First-principles data

compound & space group & case & theory & remark & ΔE_sub [eV] \\
\hline
Sc-Pd compound Sc3Pd7 & P-1, #2 & Cd_Pd (site 4 of 4), substituted fraction x = 1/21 & BLYP & doubtful: it includes the strain energy of another functional's geometry & 0.7 \\
Ga6NP3As2 & Pm, #6 & Si_Ga (site 5 of 6), substituted fraction x = 1/12 & r2SCAN+D3(BJ) & - & 0.6 \\
CuAg2SbSe4 & I-42m, #121 & Mg_Ag, substituted fraction x = 1/8 & r²SCAN & - & -2.2 \\
magnesium orthosilicate & Fd-3m, #227 & Pb_Mg, substituted fraction x = 1/8 & GGA-PBEsol & - & 6.5 \\
CaPd6Sn6 & C2/m & Sb substituting for Sn (site 2 of 3), 1 in 12 & HSE06 & - & 0.3 \\
Mg7Y3Ru & P63/mmc & Ta substituting for Y, 1 in 12 & HSE06 & - & 2.0 \\
perovskite lanthanum scandate & - & P_O (4-fold site), substituted fraction x = 1/24 & SevenNet-0+D3(BJ) (machine-learned potential) & - & 6.7 \\
Mg-Rh-Pt compound Mg6Rh2Pt & P-3m1, #164 & Ir_Pt, substituted fraction x = 1/4 & r2SCAN+SOC & doubtful: it includes the strain energy of another functional's geometry & 1.1 \\
HgCuAgGeTe4 & I-4, #82 & Cd_Hg, substituted fraction x = 1/5 & vdW-DF2 & - & -0.9 \\
Ba2Ti6O13 & C2/m & Y substituting for Ti (site 3 of 3), 1 in 12 & r²SCAN & - & -0.8 \\
C15 TiCo2 & Fd-3m & Hf substituting for Co, 1 in 16 & optB86b-vdW & doubtful: it includes the strain energy of another functional's geometry & 1.1 \\
mercury(II) tungstate & C2/c, #15 & Ga_Hg, substituted fraction x = 1/4 & OFR2 & doubtful: it includes the strain energy of another functional's geometry & -1.4 \\